Calculated properties

According to r²SCAN+rVV10, the etch step PF3(g) → F (on 1 Al) + PF2 (on 2 Al and 1 O) (PF3 breaking its P-F bond) on clean (11̄02) face of α-phase Al₂O₃ (1.22 nm² supercell) has an E_HOMO − E_vac of the slab before reaction of -6.57 eV, an E_LUMO (slab, before reaction, vs. vacuum) of -1.81 eV and an outward supercell dipole with surface-bound products minus that of the starting surface of -0.12 e Å.
According to r²SCAN+rVV10, the reaction As4(g) → As4* (adsorption of a growth species) on clean GaP(110) (1.25 nm² cell) (remark: its k-points omit Γ, so the gap may be too wide) has a slab HOMO before adsorption w.r.t. the vacuum level of -5.79 eV, a LUS of the slab before adsorption vs. E_vac of -3.92 eV, a highest occupied state of the adsorbate-covered slab, with respect to vacuum of -5.38 eV and a LUMO of the slab with the adsorbed molecule vs. vacuum of -3.50 eV.
According to r²SCAN+rVV10, the reaction N-W(NtBu)2(NMe2)* + N2H4 → N-W(NtBu)2(NHNH2)* + HNMe2 (co-reactant's ligand exchange; following N-H* + W(NtBu)2(NMe2)2 → N-W(NtBu)2(NMe2)* + HNMe2; the grafted W is bonded to one NH of the surface) on β-Si3N4(0001) with 6.0 NH2 and 6.0 NH per nm² (1.50 nm² cell) has an E_HOMO − E_vac of the slab before the reaction step of -4.32 eV, a pre-reaction slab LUMO (vs. vacuum) of -0.79 eV, an E_HOMO (slab, vs. vacuum, after reaction, any gas product removed) of -4.31 eV and a slab LUMO energy relative to vacuum after the reaction step (any gaseous product removed) of -1.08 eV.
At the r²SCAN+rVV10 level, the (101) surface of ZnF₂ (surface unit cell of 1.32 nm²) shows a slab VBM vs. vacuum of -8.14 eV and a slab E_C relative to the vacuum level of -4.18 eV.
According to r²SCAN+rVV10, the reaction O-H* + AlMe3 → O-AlMe2* + CH4 (first ligand exchange) on 4H-SiC(0001), with one OH on each top Si atom (0.98 nm² cell) (remark: on the hexagonally stacked one of this polytype's two terraces) has an E_HOMO (slab, vs. vacuum, after reaction, any gas product removed) of -6.15 eV, a slab LUMO energy relative to vacuum after the reaction step (any gaseous product removed) of -3.59 eV and a change in outward dipole moment per cell from the pre-reaction to the post-reaction surface (any gaseous product removed) of -0.31 e Å.
According to r²SCAN+rVV10, the reaction InCH3(g) + H* → InH(CH3)* (insertion in a surface bond) at a surface N atom on H-covered AlN(0001̄) (top layer 75% H-covered, surface cell of 1.00 nm²) (remark: its k-points omit Γ, so the gap may be too wide) has an E_HOMO − E_vac of the slab before the reaction step of -4.28 eV and a pre-reaction slab LUMO (vs. vacuum) of -0.69 eV.
At the r²SCAN+rVV10 level, the reaction Ge-O-H* + SiCl4 → Ge-O-SiCl3* + HCl (next cycle's ligand exchange; following O-H* + GeCl4 → O-GeCl3* + HCl and then O-GeCl3* + H2O → O-GeCl2(OH)* + HCl and then O-GeCl2(OH)* + H2O → O-GeCl(OH)2* + HCl and then O-GeCl(OH)2* + H2O → O-Ge(OH)3* + HCl; the grafted Ge is bonded to one O of the surface) on α-cristobalite SiO₂(101) slab with 4.9 single Si–OH groups per square nanometer of surface (1.63 nm² surface cell) shows an E_HOMO − E_vac of the slab before the reaction step of -8.07 eV, a pre-reaction slab LUMO (vs. vacuum) of -1.60 eV, an E_HOMO (slab, vs. vacuum, after reaction, any gas product removed) of -8.21 eV and a slab LUMO energy relative to vacuum after the reaction step (any gaseous product removed) of -2.00 eV.
At the HSE06-D3(BJ)//r²SCAN+rVV10 level, the (110) surface of CuBr (surface unit cell of 1.78 nm²) (remark: the whole slab distorted, so it may not be the real surface) shows a slab VBM vs. vacuum of -6.27 eV and a slab E_C relative to the vacuum level of -3.73 eV.
At the r²SCAN+rVV10 level, a neutral Sc atom on Al's site in H-covered AlN(000-1) (H on three top atoms in four, 1.00 nm² cell) (remark: its k-points omit Γ, so the gap may be too wide) shows a highest occupied level of the slab (with Sc in the sixth atomic layer, relative to vacuum) of -4.02 eV and a lowest unoccupied level of the slab (with Sc in the sixth atomic layer, relative to vacuum) of -0.69 eV.
At the r²SCAN+rVV10 level, the etch step HF(g) → F (on 1 Ga) + H (on 1 As) (HF splitting its H-F bond, starting over Ga and As) on clean In₀.₅Ga₀.₅As(110) surface (1.46 nm² supercell) (remark: its k-points omit Γ, so the gap may be too wide; the alloy is an ordered stand-in) shows an E_HOMO − E_vac of the slab before reaction of -5.39 eV and an E_LUMO (slab, before reaction, vs. vacuum) of -3.75 eV.
At the r²SCAN+rVV10 level, the etch step (*Si)SiBr3 + HBr(g) → *SiH + SiBr4(g) (HBr breaking the last Si-Si back bond) on Si(111) with a monolayer of H (one on each outermost Si atom) (1.15 nm² supercell) (remark: its k-points omit Γ, so the gap may be too wide) shows an E_HOMO − E_vac of the slab before reaction of -5.34 eV, an E_LUMO (slab, before reaction, vs. vacuum) of -3.91 eV, a highest occupied eigenvalue of the reacted slab, referenced to the vacuum level, with no gas-phase products present of -5.05 eV and a lowest unoccupied energy level of the slab relative to vacuum after the reaction step and removal of any gaseous product of -3.62 eV.
According to r²SCAN+rVV10, the etch step *Ga + *NH + HF(g) + H2O(g) → *Ga-F + *NH-H + H2O(g) (HF splitting its H-F bond over Ga and NH, with H2O as the proton's relay) on GaN(10-10), with one NH2 on each top Ga and one H on each top N (0.99 nm² cell) has a highest occupied eigenvalue of the reacted slab, referenced to the vacuum level, with no gas-phase products present of -5.41 eV, a lowest unoccupied energy level of the slab relative to vacuum after the reaction step and removal of any gaseous product of -2.88 eV and a change in outward dipole moment per cell after the reaction step and removal of any gaseous product, relative to the surface before the step of -0.18 e Å.